First-principles data

- MgV3N (Pm-3m): r²SCAN enthalpy of formation -0.41 eV/atom
- La2CdO4 (Cmce): WC (remark: doubtful: it includes the strain energy of another functional's geometry) enthalpy of formation -2.67 eV/atom
- Cd5Be2S6Se (R3m): GGA-PBEsol enthalpy of formation -0.64 eV/atom
- AuIn (P21/m): optPBE-vdW enthalpy of formation -0.23 eV/atom; vs experiment: AuIn (phase not stated): formation enthalpy -10.8 kcal/mol (298.15 K)
- KAuCdS2 (P2/c): PET-MAD-S 1.6 (machine-learned potential) enthalpy of formation -0.87 eV/atom
- Ba3Zn4Ge2 (C2/m): WC (remark: doubtful: it includes the strain energy of another functional's geometry) enthalpy of formation -0.37 eV/atom
- HfMnSe4 (C2/m): rVV10 enthalpy of formation -0.81 eV/atom
- Ba2LuBiO6 (Fm-3m): BEEF-vdW enthalpy of formation -2.52 eV/atom
- BiSbOS2 (P4/nmm): MACE-MPA-0+D3(BJ) (machine-learned potential) enthalpy of formation -0.82 eV/atom
- Mg2STe (R3m): GGA-PBEsol enthalpy of formation -1.06 eV/atom
- HgFeC4N4S4 (I-4): WC (remark: doubtful: it includes the strain energy of another functional's geometry) enthalpy of formation 0.24 eV/atom
- MoFe2Ge (Ama2): mBEEF (remark: doubtful: it includes the strain energy of another functional's geometry) enthalpy of formation 0.02 eV/atom